First-principles data

A slab model of the (100) surface of Fe4Pt2Pd2Ni (about 11 Å thick (on the ordered crystal's own axes), with Ag for the outermost Pd) was studied in hybrid DFT (HSE06), where its work function equals 4.1 eV.